DFT results

Calculations on niobium incorporated on the hafnium sublattice (Nb_Hf) in monoclinic HfO2 (P21/c) (net magnetization 0 μB (q = +1), 1 μB (q = 0)) with r2SCAN (remark: the host also self-traps holes; such barriers missed their lab check, and real ones can be far lower) yield a classical capture barrier from the configuration-coordinate curves (hole capture at charge 0) of 1.70 eV and a Marcus capture barrier (hole capture at charge 0) of 1.58 eV.

With HSE06 (relaxed in HSE06), we obtain for V_O–2H complex in low-density a-InGaZnO4 (5.53 g/cm³) (remark: a learned potential made the glass; not checked against measurements; the RPA puts such levels lower in energy) a standard deviation over sites of the transition level (+2/0) of 0.17 eV and a standard deviation over sites of the transition level (+2/0, after any downhill hop at each charge) of 0.18 eV.

Calculations on oxygen at an interstitial site (O_i) in beta-N4Si3 (P63/m) (charge +1, spin 1/2, about C1 symmetry, nucleus: N with 3 Si at 1.71 to 1.75 Å, 2.7 Å from the atom with the most spin) with r2SCAN on HSE06 geometries (remark: in a test radical the isotropic part was over 25% off the all-electron value) yield an isotropic ¹⁴N hyperfine coupling a of 6.28 MHz and an axial ¹⁴N hyperfine coupling b (A∥ = a + 2b) of 2.52 MHz.

Calculations on the gas-phase ion-pair formation e⁻ + HNMe2 → NMe2⁺ + H⁻ + e⁻ (parent molecule: dimethylamine) with r2SCAN-D4//ωB97X-D3(BJ) (remark: not checked against measurements; a ground state's spin is unsure; the ion is taken intact, though it has a lower isomer) yield a thermochemical threshold energy at 0 K of 11.62 eV.

With r2SCAN+rVV10, we obtain for yttrium-doped ZrO2 in the polar Pca2_1 phase, Y on 6.25% of cation sites with compensating V_O on 1.56% of O sites (fully relaxed at zero stress, one Zr30Y2O63 special quasirandom structure, uniform switching path that exchanges the polar and spacer layers) a volume per cation site (at the transition state) of 34.27 Å³ and a calculated band gap (at the transition state) of 4.0 eV.

With r2SCAN, we obtain for ZrO2:Ge (Pca2₁, Ge on 9.38% of cation sites) (0 GPa, Zr29Ge3O64 quasirandom supercell, single configuration) (remark: not checked against measurements; the polar phase is strongly distorted) a mean optical permittivity of 4.93.

With ωB97M-V//ωB97X-D3(BJ), we obtain for the CFBr⁻ + H dissociation channel of isolated CHFBr⁻ (remark: not checked against measurements) a dissociation energy at 0 K of 3.33 eV.

With ωB97M-V//ωB97X-D3(BJ), we obtain for dissociative electron attachment to gas-phase AlHF yielding AlH⁻ + F (remark: not checked against measurements) a thermochemical threshold energy at 0 K of 5.06 eV.

Calculations on an O atom (bonded to 2 Ga and 1 Zn; 2.47 Å from the defect) at an O vacancy holding two H (charge +2; as one H on metal and a hydroxyl; the missing O was bonded to 3 Ga; nearest metals Ga at 1.6 Å, Ga at 2.0 Å, Ga at 2.7 Å, Ga at 3.4 Å and Ga at 3.4 Å) in amorphous ternary oxide containing gallium and zinc in a mole ratio of 2 to 1 with r2SCAN (remark: such values missed their lab check; a learned potential made the glass; includes a lasting rearrangement of the glass) yield a quadrupole coupling C_Q of ¹⁷O of 5.85 MHz and a field-gradient asymmetry η of 0.45.

With CCSD(T)//ωB97X-D3(BJ), we obtain for the gas-phase dissociation Si(O)MeCl → SiOCl + CH3 (remark: not checked against measurements) a bond dissociation energy at 0 K of 3.65 eV.

With RPBE, we obtain for Ru diffusing along the (10-12) grain boundary with symmetric tilt about [1-210] in hexagonal close-packed Ru (remark: the same calculation in r2SCAN missed its lab check; may depend on the cell's width) an activation energy in the easiest direction minus the bulk's of -1.50 eV.

With HSE06-D3(BJ)//r2SCAN+rVV10, we obtain for the reaction Mo(CO)6 → Mo(CO)5* + CO at a full inhibitor layer of butylamine (bound by BuNH2 + OH* → C4H10N* + H2O; 3.6 per nm²), less one molecule per cell, on amorphous Al2O3 with 7.2 OH per nm² (1.11 nm² cell) (remark: not checked against measurements; one patch of a glass that a learned potential made; the slab has a lower form) a reaction energy (from the separated reactants to the adsorbed products) of 0.37 eV.

Calculations on one Pd atom on free-standing graphene with a single C vacancy under 2% biaxial tensile strain with rev-vdW-DF2 on r2SCAN+rVV10 geometries (remark: the same calculation in r2SCAN+rVV10 missed its lab check) yield a binding energy (at its deepest site, against the free atom, positive if bound) of 5.98 eV, an energy relative to the free atom (at the transition state for passing through) of -3.29 eV, an energy relative to an adatom on the pristine sheet (at its deepest site) of -4.56 eV and an energy relative to an adatom on the pristine sheet (at the transition state for passing through) of -1.88 eV.

Calculations on C on O's site in HfZrO4 (Pc) (polar orthorhombic phase, Hf and Zr in alternate (001) planes, charge +3, spin 1/2, on the O site with 2 Hf and 2 Zr at a mean 2.19 Å, about C1 symmetry, nucleus: C with 2 O at 1.38 to 1.39 Å, 1 Hf at 2.26 Å and 2 Zr at 2.32 to 2.74 Å, part of the defect and with the most spin) with PBEsol on HSE06 geometries yield an isotropic ¹³C hyperfine coupling a of 51.3 MHz, an axial ¹³C hyperfine coupling b (A∥ = a + 2b) of 55.3 MHz and a net spin on the atom (in its Voronoi cell) of 0.505 electrons.

With LDA, we obtain for an anatase TiO2 supercell of 8 formula units with 1 Ti replaced by Ba and 2 H added interstitially (most stable configuration found, fully relaxed cell, P1 symmetry, ideal anatase axes with a ≤ b) (remark: the same calculation in PBEsol on the r2SCAN+rVV10 structure missed its lab check) an optical permittivity along a of 5.84, an optical permittivity along b of 5.95 and an optical permittivity along c of 5.53.

With rev-vdW-DF2//r2SCAN+rVV10, we obtain for the etch step (*O)2SiF2 + ClF3(g) → (*O)SiF3 + *OClF2 (ClF3 breaking the Si-O back bond; once the site has reacted with 1 HF) on F-terminated α-cristobalite SiO2(101) (4.9 F nm⁻²) (1.63 nm² supercell) (remark: not checked against measurements) an adsorption energy before reaction (negative if bound) of -0.26 eV.